First-principles data

[GGA-PBE] Ru2PtNiSi4 (space group Pm, No. 6): mean density of states in a window of roughly ±0.2 eV centred on EF = 0.269 states/eV per atom
[GGA-PBE] ScCo4Si (space group P-6m2, No. 187), ε_biax = +2.4% in the (0001) plane, all other strains zero: mean density of states in a window of roughly ±0.2 eV centred on EF = 1.159 states/eV per atom, spin polarization near the Fermi level = -61.60 %, largest single-site spin moment (m_max) = 1.521 μB, half-trace of the in-plane stress tensor (compression negative) = 7.646 GPa
[GGA-PBEsol] BaNiS2 (space group P4/nmm, No. 129), +2% [001] uniaxial strain, lateral dimensions fixed: mean density of states in a window of roughly ±0.2 eV centred on EF = 0.513 states/eV per atom
[GGA-PBEsol] ordered PtGe0.5Si0.5 (space group P21/m, No. 11), +3% equibiaxial strain in (010): mean density of states in a window of roughly ±0.2 eV centred on EF = 0.275 states/eV per atom, E_strained − E_unstrained = 17.49 meV atom⁻¹, half-trace of the in-plane stress tensor (compression negative) = 5.416 GPa
[PW91] Co6TaGeSi (space group P-6): mean density of states in a window of roughly ±0.2 eV centred on EF = 1.180 states/eV per atom
[GGA-PBE] NaBiH6 (space group R-3, No. 148), +1.5% equibiaxial strain in (0001) (remark: doubtful): mean density of states in a window of roughly ±0.2 eV centred on EF = 0.060 states/eV per atom
[GGA-PBEsol] Mg2FeVO6 (space group P4/mmm, No. 123): mean density of states in a window of roughly ±0.2 eV centred on EF = 0.264 states/eV per atom, spin polarization near the Fermi level = -54.84 %, largest single-site spin moment (m_max) = 2.221 μB
[rSCAN] PtNi3Ti2Si2 (space group Pm, No. 6), under uniaxial strain of -1.2% in the [001] direction: mean density of states in a window of roughly ±0.2 eV centred on EF = 0.448 states/eV per atom
[GGA-PBEsol] AlCu (space group P4/mmm, No. 123), under uniaxial strain of -2.25% in the [110] direction: mean density of states in a window of roughly ±0.2 eV centred on EF = 0.345 states/eV per atom, average vF = 9.211 10⁵ m/s, uniaxial stress (tension positive) = -2.556 GPa
[r²SCAN] PtAu (space group P-6m2, No. 187) (remark: doubtful): mean density of states in a window of roughly ±0.2 eV centred on EF = 0.459 states/eV per atom
[r²SCAN+rVV10] GdRu2Ge2 (space group I4/mmm), +1% biaxial strain in the (001) plane: mean density of states in a window of roughly ±0.2 eV centred on EF = 0.471 states/eV per atom, spin polarization near the Fermi level = -4.95 %, largest single-site spin moment (m_max) = 6.833 μB
[GGA-PBEsol] CoO2, two-dimensional crystal, uniaxial ΔL/L0 = +3.2% along the in-plane direction orthogonal to a shortest lattice vector: mean density of states in a window of roughly ±0.2 eV centred on EF = 0.715 states/eV per atom, spin polarization near the Fermi level = -75.77 %, largest single-site spin moment (m_max) = 0.762 μB, E_strained − E_unstrained = 8.301 meV atom⁻¹, uniaxial stress (tension positive) = 3.852 N/m